| Crystal | Space group | Case | Theory | Remark | Result |
|---|---|---|---|---|---|
| InGaZnO4 | P2/m | Sn on In's site next to interstitial O, Ga and Zn ordered in rows, charge +1, on the In site with 6 O at 2.15 to 2.21 Å and the O site with 1 Ga at 1.94 Å and 3 In at 2.21 to 2.23 Å | r2SCAN | - | Bader partial charge q on one oxygen atom lying 1.0 Å from the defect center -0.71 e; Bader partial charge q on one oxygen atom lying 1.5 Å from the defect center -0.68 e; Bader partial charge q on one oxygen atom lying 2.1 Å from the defect center -1.28 e; Bader partial charge q on one oxygen atom lying 2.3 Å from the defect center -1.30 e; Bader partial charge q on one indium atom lying 2.6 Å from the defect center 1.95 e; average Bader charge of 2 O atoms 2.7 Å from the defect center -1.29 e |
| one added water molecule (whole or as two hydroxyls) in amorphous Ga-Zn oxide (Ga:Zn = 5:1) | - | at a site beside a void where it rests at charge 0 as two hydroxyls, with O bonded to Ga at 1.97 Å, Ga at 2.08 Å, Ga at 2.11 Å, and O bonded to Ga at 1.86 Å, Ga at 2.15 Å | HSE06 | a learned potential made the glass; not checked against measurements, and a related check on crystals missed; one site in one model | total energy of the two-hydroxyl configuration minus that of the molecular configuration -0.17 eV |
| an isolated pair of neutral Al and Ta atoms | - | lowest electronic state found, relative to the separate atoms | scalar-relativistic PBE0 | not checked against measurements; lacks spin-orbit coupling, which matters here | two-body interaction energy at 0.9 Å separation 175.8 eV; two-body interaction energy at 1 Å separation 114.7 eV; two-body interaction energy at 1.1 Å separation 74.04 eV; two-body interaction energy at 1.2 Å separation 48.04 eV; two-body interaction energy at 1.3 Å separation 31.37 eV; two-body interaction energy at 1.4 Å separation 20.57 eV |
| gas-phase reaction BiH2(NEtMe) → BiH2 + NEtMe | - | - | CCSD(T)//PBE0-D3(BJ) | not checked against measurements | bond dissociation enthalpy (BDE) at 298 K 170.1 kJ mol⁻¹ |
| dissociation of adsorbed COOH into CO2* and H* on Si-terminated NbSi2(10-12) | - | - | optB88-vdW//rev-vdW-DF2 | the same calculation in rev-vdW-DF2 missed its lab check | forward activation barrier from the adsorbed reactant 0.75 eV |
| gaseous [LiF]2 | - | - | PBE0-D3(BJ) | - | Li-F bond distance, center to ligand 1.725 Å; IAO net atomic charge on the central lithium atom 0.91 e; QTAIM charge on the central Li 0.92 e; interatomic distance between the two central atoms 2.214 Å |
| (100) surface of HfF4 with one extra HfF4 unit | - | reaction Hf* + F* + Zn(C2H5)2(g) → Hf(C2H5)* + ZnF(C2H5)(g) at the added Hf atom (originally bonded to 6 F), 1.52 nm² cell | rev-vdW-DF2//r2SCAN+rVV10 | not checked against measurements | ligand-uptake reaction energy 1.07 eV |
| gaseous Zr(NH2)2(NMe2)⁺ | - | singlet, cation of: diamido(dimethylamido)zirconium | ωB97X-D3(BJ) | - | Hirshfeld charge on Zr 1.05 e; Hirshfeld fragment charge of each amide (NH2) ligand -0.07 e; q_Hirshfeld(NMe2) 0.09 e |
| an isolated pair of neutral N and Ni atoms | - | lowest electronic state found, head-on collision, by centre-of-mass energy | scalar-relativistic ωB97M-V | not checked against measurements | classical turning point at 1000 eV 0.3647 Å; classical turning point at 3000 eV 0.2261 Å |
| an isolated pair of neutral Rb and Ta atoms | - | lowest electronic state found, relative to the separate atoms | scalar-relativistic MP2 | not checked against measurements; lacks spin-orbit coupling, which matters here | two-body interaction energy at 1.8 Å separation 8.682 eV; two-body interaction energy at 2.4 Å separation 0.925 eV; two-body interaction energy at 2.6 Å separation 0.225 eV; two-body interaction energy at 2.8 Å separation -0.209 eV |
| adsorbate-free Mo(110) | - | C atom (in C6H5S; bonded to H and 2 C, and to Mo of the surface; C-C 1.43 to 1.44 Å, C-surface Mo 2.55 Å; one of 2 alike) of reacted PhSH (split into C6H5S (on Mo) and H (on Mo)), coverage 0.89 per nm² | r2SCAN ΔSCF on r2SCAN+rVV10 geometries | not checked against measurements; other products may be lower | core-level C 1s binding-energy shift (relative to C bonded to H and 2 C in gaseous PhSH, 1.39 and 1.40 Å from its heavy neighbours, after adding the adsorbate-free surface's work function) -0.97 eV; initial-state part of the C 1s shift (relative to C bonded to H and 2 C in gaseous PhSH, 1.39 and 1.40 Å from its heavy neighbours, after adding the adsorbate-free surface's work function) 1.77 eV; final-state (screening) part of the C 1s shift (relative to C bonded to H and 2 C in gaseous PhSH, 1.39 and 1.40 Å from its heavy neighbours, after adding the adsorbate-free surface's work function) -2.74 eV |
| gas-phase reaction NbBr5 → NbBr4 + Br | - | - | CCSD(T)//PBE0-D3(BJ) | not checked against measurements | heat of reaction, ΔH, at 298 K 207.6 kJ mol⁻¹ |
| amorphous Ga-Zn oxide (Ga:Zn = 1:1) | - | O atom (neighbours Ga at 1.89 Å (which has 4 O), Ga at 1.91 Å (4 O), Zn at 1.99 Å (3 O), Zn at 2.18 Å (4 O); 3.34 Å from the defect) at an O vacancy (charge +1; the missing O was bonded to 2 Ga and 1 Zn; nearest metals Zn at 1.9 Å, Ga at 2.1 Å, Ga at 2.3 Å, Ga at 3.2 Å and Zn at 3.2 Å) | HSE06 on r2SCAN geometries | not checked against measurements; a learned potential made the glass; it may ionize in a larger cell; this form is never the stable one in HSE06 | A_iso(¹⁷O) -97.0 MHz; principal ¹⁷O hyperfine coupling constant of smallest magnitude -90.0 MHz; oxygen-17 principal hyperfine parameter A of intermediate magnitude -90.0 MHz; ¹⁷O hyperfine principal value (largest in magnitude) -109 MHz |
| SiBr4 on the bare iridium (111) surface | - | coverage 0.98 per nm², reacted: split into SiBr2 (on Ir) and 2 × Br (on Ir), 2 Br-Si bonds opened | vdW-DF2 | the same calculation in r2SCAN+rVV10 missed its lab check; other products may be lower | reactive chemisorption energy, gas-phase reference (negative = exothermic) -1.86 eV |
| gas-phase reaction Zr(nPr)Cl3 → ZrHCl3 + propene | - | - | transition-state theory on ωB97M-V//PBE0-D3(BJ) | not checked against measurements; the saddle lies below the separated products | log10 k∞ (s⁻¹) at 200 °C 0.8; log10 k∞ (s⁻¹) at 300 °C 2.9; log10 k∞ (s⁻¹) at 400 °C 4.4 |
| aqueous conversion of [In(C4H5NO4)(H2O)3]⁺ (octahedral, singlet, ligand bound by 1 amine N and 2 carboxyl O) to [In(C4H6NO4)(OH)(H2O)4]⁺ (octahedral, singlet, ligand bound by 1 carboxyl O, protonated at amine N) | - | balanced by liquid water; ligand, in any protonation state: L-aspartate | ωB97M-V/SMD//B3LYP-D4 with no outer waters | not checked against measurements | standard ΔG at 25 °C 10.8 kJ mol⁻¹ |
| cubic TiSrO3 | Pm-3m | Si interstitial defect | r2SCAN with HSE06 band edges | a further charge may be stable; a lower state may be missing | most positive stable charge state 4 e; lower end of the stable charge-state range 0.00 e |
| Cl substituting for Si at the coincidence interface of Si-terminated CoSi2(111) with bcc Ta(110) | - | one solute atom per 1.22 nm², matched at 5:8 surface cells, rotated by 24.7°, Ta strained by 0.5% and -1.5% | r2SCAN | not checked against measurements; an idealized interface, with no sites tried inside the Ta; the conductor would break within itself first | free-surface segregation energy from a substitutional site in bulk CoSi2 (negative if bound) (solute on the Ta fracture surface) -4.87 eV |
| single gas-phase pair of neutral Na and Co atoms | - | lowest electronic state found, positive if the Co end is positive | scalar-relativistic r2SCAN | - | μ at 1.6 Å separation -3.49 D; μ at 1.8 Å separation -3.63 D; μ at 2 Å separation -3.87 D; μ at 2.2 Å separation -4.15 D |
| Zn-Sn co-doped wurtzite AlN with 8.33% Zn and 8.33% Sn on the cation sites | - | stress-free, one quasi-random Al40Zn4Sn4N48 cell, single domain | HSE06 | the same calculation in r2SCAN+rVV10 missed its lab check | piezoelectric modulus d33 6.0 pm/V; piezoelectric modulus d31 -2.5 pm/V; piezoelectric modulus d15 -3.3 pm/V; film piezoelectric modulus d33,f under substrate clamping, along c 4.46 pm/V |
| gas-phase dissociative ionization e⁻ + Et2O → OEt + C2H5⁺ + 2 e⁻ | - | parent molecule: diethyl ether | ωB97M-V//ωB97X-D3(BJ) | a structure keeps a stray imaginary mode | reaction threshold energy from thermochemistry at 0 K 11.52 eV |
| the gas-phase ion-pair formation e⁻ + Si2Cl6 → Si(SiCl3)Cl2⁺ + Cl⁻ + e⁻ | - | - | ωB97M-V//ωB97X-D3(BJ) | not checked against measurements | reaction threshold energy from thermochemistry at 0 K 8.51 eV |
| gaseous Ge(NH2)3 | - | name: triamidogermanium | CCSD(T)//ωB97X-D3(BJ) | not checked against measurements | IP_vert 7.19 eV; adiabatic ionization potential 6.01 eV; VEA 0.90 eV; EA (adiabatic) 1.56 eV; VDE of the anion 2.14 eV |
| clean RuAl(110) | - | surface Ru atom (bonded to 6 Al and 4 Ru, and to C of the adsorbate; 0.1 Å above the adsorbate-free surface's top heavy atom) beside reacted GaMe3 (split into CH3Ga (on Ru), CH3 (on Ru) and CH3 (on Al and Ru)), coverage 1.00 per nm² | r2SCAN ΔSCF on r2SCAN+rVV10 geometries | its lab check passed, but had no case like this; its calibration, in a metal, may not carry over; other products may be lower | Ru 3d5/2 XPS peak position on a Fermi-referenced binding-energy scale calibrated with one measured line 278.79 eV |
| 4H-SiC | P63mc | Cl on C's site next to interstitial F, 4H polytype, charge 0, on the C site with 4 Si at 1.88 to 1.90 Å, atom: Cl with 3 Si at 2.06 to 2.47 Å and 1 F at 2.19 Å, part of the defect | r2SCAN ΔSCF | such values missed their lab check, which had only other elements | ΔE_B(Cl 2p) relative to Cl_C (q = +3) -2.21 eV; Cl 2p initial-state CLS vs. Cl_C (q = +3) -2.29 eV; core-hole screening contribution to the Cl 2p binding-energy shift with respect to substitutional Cl_C with charge +3 0.08 eV |
| Si nitride Si-N bond cleavage by NH2O⁻ (SiF3-NHSiH3 cluster, aqueous phase) | - | 3 further explicit waters, etchant at 1 mol/L, associative path | r2SCAN-D4/SMD//B3LYP-D4 | this method missed its lab check | free energy of the pre-reaction complex with respect to the isolated reactants at 25 °C -1.3 kJ mol⁻¹; G_rel of the Si–N bond-forming, H-transfer transition state TS1 (25 °C, zero at separated reactants) 14.8 kJ mol⁻¹; free-energy difference at 25 °C (first intermediate, an adduct, minus separated reactants) -44.7 kJ mol⁻¹; Gibbs energy of the second transition state relative to the separated reactants (Si-O forms and Si-N breaks, 25 °C) -16.2 kJ/mol; Gibbs free energy of the second intermediate (adduct) relative to the separated reactants at 25 °C -68.1 kJ mol⁻¹; free energy of the Si–O bond-forming transition state TS3 relative to the isolated reactants at 25 °C -26.7 kJ mol⁻¹ |
| aqueous [Si(C2H2O3)(OH)2(H2O)] | - | trigonal bipyramidal, singlet, ligand bound by 1 alcohol O and 1 carboxyl O; ligand, in any protonation state: glycolate | B3LYP-D4/C-PCM with no outer waters | - | bond length from Si to the ligand's alcohol O 1.668 Å; Si–O(carboxyl) bond length 1.784 Å; d(Si–OH) 1.647 Å; Si–OH2 bond length 1.959 Å |
| isolated Cu adatom on Cu(100) with 0.25 ML of Sb substituted into the surface layer | - | - | PBEsol | not checked against measurements; the adatom is metastable, as it's lower once it enters or rearranges the surface; the added element's arrangement is assumed | E_d (hopping, easiest direction) 0.453 eV; exchange diffusion barrier with a surface atom 0.276 eV |
| splitting of SiH3SiHSiH3* into SiH3SiH* and SiH3* on the C54-TiSi2(111) surface with silicon as the outermost layer | - | - | RPBE//rev-vdW-DF2 | the saddle has no imaginary mode on a rigid slab | forward activation barrier from the adsorbed reactant 0.55 eV |
| an isolated pair of neutral Ge and Sr atoms | - | lowest electronic state found, relative to the separate atoms | scalar-relativistic MP2 | not checked against measurements | two-body interaction energy at 1.5 Å separation 20.70 eV; two-body interaction energy at 1.6 Å separation 14.17 eV; two-body interaction energy at 1.8 Å separation 6.716 eV; two-body interaction energy at 2 Å separation 3.237 eV; two-body interaction energy at 2.2 Å separation 1.526 eV; two-body interaction energy at 2.4 Å separation -0.041 eV |
| otherwise clean Si0.5Ge0.5(001)-2×1, strained to the lattice of Si (−2.0%) | - | reaction Cl* + H* → HCl(g) (recombinative desorption) at the two atoms of one dimer (Si-Cl and Si-H), 2.36 nm² cell | rev-vdW-DF2//r2SCAN+rVV10 | not checked against measurements; one random arrangement of the alloy | reaction energy including product desorption 2.52 eV |
| GaN | - | N-site Si, net spin 1 μB at charge +4 and 0 μB at charge +3, in a metastable form at charge +4 | HSE06 | it has rearranged away from the named sites; one charge is never the lowest (negative U); the same atoms are lower as another defect; an unsure charge correction; such energies were too low in their lab check | E_em for electron capture at q = +4 (vertical, if radiative) 1.89 eV; vertical optical ionization energy, electron to the conduction band, initial charge state +3 3.21 eV; vertical valence-band-to-defect transition energy, initial charge +4 1.32 eV |